Simulation summary

Formula  Symmetry  Case  Functional  Remark  Result
HfSiC2  P3m1  under uniaxial strain of -1% in the [0001] direction  r2SCAN  -  a 3.376 angstrom; unit cell dimension c 5.285 angstrom; ρ 7.340 g/cm3; ⟨d_NN⟩ 1.943 angstrom; shortest Hf–neighbor distance in the first coordination shell 2.074 angstrom; maximum first-shell bond length around hafnium 2.224 angstrom
ZrRuGa  P-62m  -  PBEsol  without LO-TO splitting  highest optical phonon frequency at Γ 287 cm-1
ReFePt  P3m1  -  HSE06  not the ground state; doubtful  lowest zone-center optical phonon frequency (negative if imaginary) -34.19 cm-1
SrAg2Al2  I4/mmm  -  WC  -  density of electronic states g(E) within roughly 0.2 eV on either side of the Fermi level 0.492 states/eV per atom
SnSb4Se7  P-3m1  -  r²SCAN+rVV10  -  a 4.059 angstrom; unit cell dimension c 22.78 angstrom; ρ 5.919 g/cm3; ⟨d_NN⟩ 2.851 angstrom
HfSnS3Te  P3m1  -  vdW-DF2  -  E_f -0.93 eV/atom
KCuAl2Se4  I-4  -  LC-ωPBE  without LO-TO splitting  highest optical phonon frequency at Γ 392 cm-1
ordered CaPdRuSi0.5Ge1.5  C2  -  PET-OMat-S (machine-learned potential)  -  E_f -0.65 eV/atom
SnPbTi2O6  P4mm  -  r2SCAN  -  E_f -2.50 eV/atom
AlSeF  C2/m  -  SevenNet-l3i5+D3(BJ) (machine-learned potential)  -  average volume per atom 17.9 Å³/atom
FeTaTeSe2  Pm  -  r²SCAN+D3(BJ)  not the ground state  ρ 7.331 g/cm3; ⟨d_NN⟩ 2.519 angstrom; a 7.130 angstrom; b lattice parameter 3.571 angstrom; unit cell dimension c 9.788 angstrom; conventional-cell β 108.3 °
Cu4SSeTe2  P3m1  +2% biaxial strain in the (10-10) plane  PBEsol  -  density of electronic states g(E) within roughly 0.2 eV on either side of the Fermi level 0.698 states/eV per atom; strain energy 3.124 meV atom⁻¹; mean in-plane stress (negative in compression) 1.123 GPa
Hg2Zn3Se4Te  R3m  -1% biaxial strain in the (0001) plane  Stillinger-Weber (force field)  -  strain energy 2.050 meV atom⁻¹; mean in-plane stress (negative in compression) -1.280 GPa
In2GaAlAs4  P-4m2  on the lattice of In2GaAlSb4  r2SCAN  -  computed bandgap 0.00 eV
In3Al2P4N  Imm2  -  r2SCAN  -  electron effective mass 0.15 mₑ
RuLiO3  Pmmm  -  r2SCAN  -  computed bandgap 0.00 eV